DFT results

r²SCAN predicts that Li8CuN3 [C2/m] has a closest Cu–N contact distance of 1.85 Å, a closest Li–N contact distance of 1.88 Å and a nearest-neighbour spacing d(Li–Li) of 2.09 Å.

r2SCAN+rVV10 gives Cs3LaAc2S6 [C2/m] a single-crystal elastic constant C46 of 8.4 GPa.

r²SCAN gives Zr3Ti2Si3 [P63/mcm] a relative change in magnetic moment per unit volumetric strain, (dM/M)/(dV/V) of 3.83 and a modulus of hydrostatic compression of 138 GPa.

r²SCAN gives tetragonal Au1 Fe4 [I4/m] a plasma frequency of 6.25 eV, an RMS Fermi velocity of 5.61 ×10⁵ m/s, a resistivity–mean free path product (ρλ) of 9.51 ×10⁻¹⁶ Ω m², a minimum plasma energy ħω_p of 6.25 eV, a max. plasma freq. of 6.26 eV and a resistivity × MFP along the best axis of 8.78 ×10⁻¹⁶ Ω m².

r²SCAN predicts that tetragonal Mo2 O8 Pb1 Sr1 [I-4m2] has a distance to the convex hull of 41 meV atom⁻¹, a cohesive energy (E_coh) of 5.55 eV per atom, a ρ_calc of 5.02 g cm⁻³ and a formation energy with SOC of -2.300 eV per atom.

r²SCAN gives cubic Al4 La6 Pt13 [Im-3m] a closest Pt–Al contact distance of 2.61 Å and a closest La–Pt contact distance of 2.94 Å.

r²SCAN gives cubic Al16 Hf6 Pd7 [Fm-3m] a closest Pd–Al contact distance of 2.51 Å and a closest Hf–Al contact distance of 2.90 Å.

r2SCAN+rVV10 gives tetragonal Ba4 Hf3 S10 [I4/mmm] a me* of 0.29 m0.

r2SCAN shifted to the HSE06 gap gives monoclinic Cs1 O19 P5 Ti3 [Cm] a direct absorption onset at α = 1 μm⁻¹ of 4.78 eV, a calculated absorption edge offset above Eg of 0.14 eV, a direct absorption onset at α = 10 μm⁻¹ of 4.87 eV, a direct optical absorption coefficient α at λ = 589 nm of 0.00 per μm and an ideal solar cell efficiency for a 0.5 μm thick absorber with direct absorption only of 0.0 %.

r²SCAN gives tetragonal Cr1 Pd5 S1 [P4/mmm] a ⟨V_Bader⟩(Cr) of 11.0 Å³, a ⟨V_Bader⟩(Pd) of 16.3 Å³ and a ⟨V_Bader⟩(S) of 13.8 Å³.

r²SCAN gives tetragonal In1 Sr1 Zn3 [I4mm] a plasma frequency of 5.91 eV, an RMS Fermi velocity of 8.30 ×10⁵ m/s, a resistivity–mean free path product (ρλ) of 12.2 ×10⁻¹⁶ Ω m², a minimum plasma energy ħω_p of 5.80 eV, a max. plasma freq. of 5.97 eV and a resistivity × MFP along the best axis of 11.4 ×10⁻¹⁶ Ω m².

r2SCAN+rVV10 predicts that cubic Cu1 Te8 Zr4 [F-43m] has an E_f of -0.94 eV per atom.

r²SCAN predicts that W2RhPt [Cmmm] has a N(EF) of 0.59 per eV per atom.

r²SCAN gives LaInPO [R-3m] a ⟨V_Bader⟩(La) of 19.9 Å³, a ⟨V_Bader⟩(In) of 24.7 Å³, a ⟨V_Bader⟩(P) of 28.4 Å³ and a ⟨V_Bader⟩(O) of 15.2 Å³.

r2SCAN+U shifted to the HSE06 gap predicts that orthorhombic Nb1 O4 V1 [Cmm2] has a static refractive index n(0) of 2.38, an ε_inf of 5.67, an index of refraction at 589 nm of 2.55, a birefringence Δn at long wavelengths of 0.309, a birefringence (λ = 589 nm) of 0.411 and a direct absorption onset at α = 1 μm⁻¹ of 2.66 eV.

r²SCAN predicts that orthorhombic Al2 B2 Co3 [Cmmm] has a relative change in magnetic moment per unit volumetric strain, (dM/M)/(dV/V) of 1.41 and a modulus of hydrostatic compression of 205 GPa.